gas-phase reaction C6H5NH2 + cyclo[OSiH2OSiH2OSiH2OSiH2] → C6H5NHSiH2OSiH2OSiH2OSiH2OH, second reactant: a molecular model of a siloxane ring of four Si; surface modeled: silica | ωB97M-V//ωB97X-D3(BJ) (remark: not checked against measurements) | ΔH‡ (298 K, singlet path, vs. separated reactants) 118.5 kJ mol⁻¹